Computed values

Formula  Symmetry  Case  Theory  Remark  Result
additional Cu atom dissolved in a-SiC:H (42% H)  -  in the -1 charge state, mean over the most stable site of each cell  r²SCAN  this method missed its lab check; the glass is a bond-switching model  distance from Cu to its nearest neighbor 1.70 Å
borosilicate glass (4 B : 15 Si) with a single Cu interstitial  -  in the +1 charge state, mean over the most stable site of each cell  r²SCAN  this method missed its lab check; the glass is a bond-switching model  distance from Cu to its nearest neighbor 1.89 Å
copper interstitial in amorphous La₂Hf₂O₇  -  in the -1 charge state, mean over the most stable site of each cell  r²SCAN  this method missed its lab check; a learned potential made the glass  distance from Cu to its nearest neighbor 2.12 Å
gallium arsenide  F4̄3m, cubic  Cu interstitial at the As-core 30° Shockley partial dislocation, Burgers vector 1/6⟨112⟩, line along ⟨110⟩, glide plane (111), core structure: glide set, with its core atoms paired along the line, one defect per 16.0 Å of line  r²SCAN  -  shortest bond length of Cu at the dislocation core in the -1 charge state 2.29 Å; Löwdin charge on Cu at the dislocation core in charge state -1 0.71 e; core-centre distance of the minimum-energy site, charge -1 1.1 Å; excess Voronoi volume of its most stable site in the clean dislocation core, for charge state -1 3.0 %
Al  Fm-3m  Cu on Al's site at the 1/2⟨110⟩ 60° dislocation, Burgers vector 1/2⟨110⟩, line along ⟨110⟩, glide plane (111), one defect per 8.5 Å of line  PBEsol  -  shortest bond length of Cu at the dislocation core 2.62 Å; net charge of Cu at the dislocation core from Löwdin population analysis 0.82 e; lowest-energy site to core center distance 2.9 Å; Voronoi excess volume of its most favourable core site before segregation -2.3 %
copper interstitial in amorphous Sc₂O₃  -  in the -1 charge state, mean over the most stable site of each cell  r²SCAN  this method missed its lab check; a learned potential made the glass  distance from Cu to its nearest neighbor 2.06 Å
copper interstitial in amorphous HfAl₂O₅  -  in the -1 charge state, mean over the most stable site of each cell  r²SCAN  this method missed its lab check; a learned potential made the glass  distance from Cu to its nearest neighbor 2.09 Å
copper interstitial in amorphous MgAl₂O₄  -  in the 0 charge state, mean over the most stable site of each cell  r²SCAN  this method missed its lab check; a learned potential made the glass  distance from Cu to its nearest neighbor 2.02 Å
copper interstitial in amorphous In₂O₃  -  in the +2 charge state, mean over the most stable site of each cell  r²SCAN  this method missed its lab check; a learned potential made the glass  distance from Cu to its nearest neighbor 1.92 Å
silicon carbide  P6₃mc, hexagonal  Cu dopant on the Si sublattice at the C core of the 90° Shockley partial on the basal plane, 4H polytype, Burgers vector 1/3⟨1-100⟩, line along ⟨11-20⟩, glide plane (0001), core structure: glide set, with the double-period reconstruction, one defect per 12.3 Å of line  r²SCAN  -  shortest bond length of Cu at the dislocation core in the -1 charge state 1.92 Å; Löwdin charge on Cu at the dislocation core in charge state -1 1.06 e; core-centre distance of the minimum-energy site, charge -1 0.7 Å; excess Voronoi volume of its most stable site in the clean dislocation core, for charge state -1 5.9 %
copper interstitial in amorphous WO₃  -  in the +2 charge state, mean over the most stable site of each cell  r²SCAN  this method missed its lab check; a learned potential made the glass  distance from Cu to its nearest neighbor 1.85 Å
single Cu interstitial in low-density amorphous SiO₂  -  in the +2 charge state, mean over the most stable site of each cell  r²SCAN  this method missed its lab check; the glass is a bond-switching model  distance from Cu to its nearest neighbor 1.93 Å